Crystal  Symmetry  Theory  Calculated band-gap energy [eV]
trigonal Co2Ag  P-3m1  r²SCAN  0.0